Simulation summary

With r²SCAN with HSE06 band edges, we obtain for a Pt substitutional on Ga in zinc-blende gallium phosphide [F-43m] (remark: such peaks were too low in GaN) an emission peak if radiative (electron capture at charge 0) of 1.21 eV.
Calculations on a Co substitutional on Al in rhombohedral lanthanum aluminate with r²SCAN with HSE06 band edges (remark: such peaks were too low in GaN; this method missed its lab check on levels) yield an emission peak if radiative (electron capture at charge +1) of 3.27 eV.